DFT results

Compound  Symmetry  Case  Theory  Remark  Vacuum work function [eV]  experiment
(1 1 0)-oriented TiNbSi4 surface  F222  slab thickness = 4.1 Å  DFT-r2SCAN  -  4.10  -
(1 0 0)-oriented Co2Pt2Cu3 surface  C2/m  slab thickness = 10.2 Å  HISS  -  4.92  -
(0001)-oriented Cu3Zn surface  P6_3/mmc  slab thickness = 8.4 Å  DFT-PBEsol  -  4.93  -
(0 1 0)-oriented Ti2NiAs surface  P2_1/m  slab thickness = 7.1 Å  DFT-HSE06  -  3.62  -
(1 0 0)-oriented Hf4Se surface  I-42d  slab thickness = 4.1 Å  DFT-r2SCAN  -  3.11  -
(11-20)-oriented Sc2SbSe surface  P-6m2  slab thickness = 3.9 Å  DFT-PBEsol  -  4.31  -
RuNi3Al4  P4/mmm  (110) surface, 4.2 Å film  DFT-PBEsol  -  4.85  -
TiSe  -  (11-20)-oriented slab, slab thickness of about 8 Å  MS1  -  3.58  -
NbCo3  -  (0001) film, about 14 Å thick, with Ir for the outermost Co  DFT-HSE06  -  5.56  -
(1 1 0)-oriented Ta3Cr surface  P4/mmm  slab thickness = 8.9 Å  DFT-PBEsol  -  4.71  -
(1 0 0)-oriented Co4Ni5 surface  I4/mmm  slab thickness = 7.4 Å  DFT-r2SCAN  -  4.51  -
(1 1 0)-oriented ordered Sr0.5Ca1.5Zn surface  P4/mmm  slab thickness = 10.5 Å  DFT-HSE06  -  2.87  -
TaW2S4Se2  Cm  two-dimensional crystal, 2-layer-thick film  DFT-r2SCAN  doubtful  5.50  -
Ca3Mg2In3  Immm  (100) surface, 11.7 Å film  mBEEF  -  3.63  -
(1 1 0)-oriented Sr2MgAg surface  P4/mmm  slab thickness = 11.1 Å  DFT-r2SCAN  -  2.60  -
(3 1 1)-oriented W surface  Pm-3n  slab thickness = 5.1 Å  DFT-PBEsol  -  4.38  W (bcc, Im-3m): work function = 4.5 eV (single crystal, (311) face, probe-hole field emission microscopy)